Sr2Cu2US5 (space group C2/m, no. 12) was studied in r2SCAN and HSE06, where its vibrational frequency with the highest IR intensity equals 197 cm⁻¹, its integrated intensity of the strongest infrared absorption band equals 919 km/mol, its combined IR intensity of all vibrational modes equals 2998 km/mol and its largest ωLO among the polar modes equals 346 cm⁻¹.
fluorite-type RaF2 was studied in r2SCAN, where its vibrational frequency with the highest IR intensity equals 170 cm⁻¹, its integrated intensity of the strongest infrared absorption band equals 615 km/mol, its combined IR intensity of all vibrational modes equals 615 km/mol and its largest ωLO among the polar modes equals 313 cm⁻¹.
Within r2SCAN+rVV10 and r2SCAN, beta-InSe (space group P63/mmc) is found to have a vibrational frequency with the highest IR intensity of 176 cm⁻¹, an integrated intensity of the strongest infrared absorption band of 238 km/mol, a combined IR intensity of all vibrational modes of 265 km/mol and a largest ωLO among the polar modes of 212 cm⁻¹.
ZnMnCr4Se8 (space group F-43m, no. 216) was studied in r2SCAN and HSE06, where its vibrational frequency with the highest IR intensity equals 263 cm⁻¹, its integrated intensity of the strongest infrared absorption band equals 1736 km/mol, its combined IR intensity of all vibrational modes equals 2192 km/mol and its largest ωLO among the polar modes equals 292 cm⁻¹.
RbBa2(N3)5 (space group P2/c) was studied in r2SCAN, where its vibrational frequency with the highest IR intensity equals 2156 cm⁻¹, its integrated intensity of the strongest infrared absorption band equals 3463 km/mol, its combined IR intensity of all vibrational modes equals 11735 km/mol and its largest ωLO among the polar modes equals 2208 cm⁻¹.
Within r2SCAN, Ag2CdSiTeS3 (space group Cm) is found to have a vibrational frequency with the highest IR intensity of 463 cm⁻¹, an integrated intensity of the strongest infrared absorption band of 666 km/mol, a combined IR intensity of all vibrational modes of 2461 km/mol and a largest ωLO among the polar modes of 523 cm⁻¹.
Na10SrSn12 (space group I-43m) was studied in r2SCAN, where its vibrational frequency with the highest IR intensity equals 150 cm⁻¹, its integrated intensity of the strongest infrared absorption band equals 1478 km/mol, its combined IR intensity of all vibrational modes equals 3412 km/mol and its largest ωLO among the polar modes equals 168 cm⁻¹.
Within r2SCAN and PBEsol+U, BaFeAsF (space group P4/nmm, no. 129) is found to have a vibrational frequency with the highest IR intensity of 276 cm⁻¹, an integrated intensity of the strongest infrared absorption band of 313 km/mol and a combined IR intensity of all vibrational modes of 876 km/mol.
Within r2SCAN+rVV10 and r2SCAN, BaSr5S6 (space group C2/m, no. 12) is found to have a vibrational frequency with the highest IR intensity of 178 cm⁻¹, an integrated intensity of the strongest infrared absorption band of 964 km/mol, a combined IR intensity of all vibrational modes of 4217 km/mol and a largest ωLO among the polar modes of 289 cm⁻¹.
InGeSe (space group R-3m, no. 166) was studied in r2SCAN+rVV10 and r2SCAN, where its vibrational frequency with the highest IR intensity equals 175 cm⁻¹, its integrated intensity of the strongest infrared absorption band equals 261 km/mol, its combined IR intensity of all vibrational modes equals 305 km/mol and its largest ωLO among the polar modes equals 231 cm⁻¹.
Within r2SCAN, CaLaGaO4 (space group Pnma, no. 62) is found to have a vibrational frequency with the highest IR intensity of 315 cm⁻¹, an integrated intensity of the strongest infrared absorption band of 886 km/mol, a combined IR intensity of all vibrational modes of 4966 km/mol and a largest ωLO among the polar modes of 709 cm⁻¹.
V4Mo2O13 (space group P1, no. 1) was studied in r2SCAN+U and HSE06, where its vibrational frequency with the highest IR intensity equals 729 cm⁻¹, its integrated intensity of the strongest infrared absorption band equals 2053 km/mol, its combined IR intensity of all vibrational modes equals 20177 km/mol and its largest ωLO among the polar modes equals 978 cm⁻¹.
K2PO3F (space group Pnma) was studied in r2SCAN, where its vibrational frequency with the highest IR intensity equals 1171 cm⁻¹, its integrated intensity of the strongest infrared absorption band equals 681 km/mol, its combined IR intensity of all vibrational modes equals 2457 km/mol and its largest ωLO among the polar modes equals 1231 cm⁻¹.
CaB2S4 (space group Cccm, no. 66) was studied in r2SCAN, where its vibrational frequency with the highest IR intensity equals 608 cm⁻¹, its integrated intensity of the strongest infrared absorption band equals 1828 km/mol, its combined IR intensity of all vibrational modes equals 3400 km/mol and its largest ωLO among the polar modes equals 733 cm⁻¹.
Within r2SCAN+rVV10 and r2SCAN, BaAu2GeSe2S2 (space group C2) is found to have a vibrational frequency with the highest IR intensity of 346 cm⁻¹, an integrated intensity of the strongest infrared absorption band of 284 km/mol, a combined IR intensity of all vibrational modes of 1249 km/mol and a largest ωLO among the polar modes of 379 cm⁻¹.
Within r2SCAN+rVV10 and r2SCAN, W3MoSe6S2 (space group P3m1, no. 156) is found to have a vibrational frequency with the highest IR intensity of 290 cm⁻¹, an integrated intensity of the strongest infrared absorption band of 90.1 km/mol, a combined IR intensity of all vibrational modes of 170 km/mol and a largest ωLO among the polar modes of 423 cm⁻¹.